First-principles data

YZn3Ga [I4mm] | r²SCAN | avg. Bader charge (Y): 1.68 e | avg. Bader charge (Zn): -0.33 e | avg. Bader charge (Ga): -0.70 e
CaZnP14 (calcium zinc phosphide) [No. 62] | r²SCAN | avg. Bader charge (Ca): 1.51 e | avg. Bader charge (Zn): 0.66 e | avg. Bader charge (P): -0.15 e